DFT results

Crystal; Space group; System; Theory; Remark; Result
amorphous InGaO_x (In/Ga = 2/1); -; "In atom (bonded to 6 O; 3.86 Å from the defect) at an O vacancy holding one H (charge +1; as H on metal; the missing O was bonded to 1 In and 2 Ga; nearest metals Ga at 1.9 Å, Ga at 2.5 Å, In at 2.6 Å, In at 2.9 Å and Ga at 3.6 Å)"; HSE06 on r²SCAN geometries; "such values missed their lab check, which had only other elements; a learned potential made the glass; the sign means little, as η is near 1"; ¹¹⁵In quadrupolar coupling constant C_Q 178 MHz
amorphous In-Ga-Zn-O (In:Ga:Zn = 1:4:1); -; "O atom (neighbours Ga at 1.80 Å (which has 4 O), Zn at 1.89 Å (4 O), Zn at 1.95 Å (3 O); 2.41 Å from the defect) at an O vacancy holding one H (charge +1; as H on metal; the missing O was bonded to 1 In, 1 Ga and 1 Zn; nearest metals Ga at 2.1 Å, Zn at 2.1 Å, In at 2.7 Å, Ga at 2.7 Å and Zn at 3.1 Å)"; r2SCAN; "such values missed their lab check; a learned potential made the glass; the sign means little, as η is near 1"; "¹⁷O NMR quadrupolar coupling parameter C_Q 4.12 MHz; EFG asymmetry parameter η 0.92"
amorphous In-Ga-Zn-O (In:Ga:Zn = 1:1:2); -; "O atom (bonded to 3 In and 1 Zn; 2.90 Å from the defect) at interstitial H (charge -1; as a hydroxyl; nearest metals Zn at 2.2 Å, In at 2.4 Å, Zn at 2.4 Å, Zn at 2.7 Å and Zn at 3.0 Å)"; r2SCAN; "such values missed their lab check; a learned potential made the glass; it may ionize in a larger cell; metals trap two of the electrons, and in HSE06 such forms are almost never as stable as charge +1"; "¹⁷O NMR quadrupolar coupling parameter C_Q -2.20 MHz; EFG asymmetry parameter η 0.34"
Ge; No. 227; ordered alloy with Be substituting for 1 of 16 Ge atoms, neutral Ge15Be cell of symmetry F-43m, in shear on (111) along [11-2], other stresses relaxed; r2SCAN; -; "deformation energy (1.4% strain in shear) 0.5 meV per atom; deformation energy (3.5% strain in shear) 3.0 meV per atom; deformation energy (7% strain in shear) 11.0 meV per atom; deformation energy (10.5% strain in shear) 23.8 meV per atom; deformation energy (14% strain in shear) 41.2 meV per atom; deformation energy (17.5% strain in shear) 63.1 meV per atom"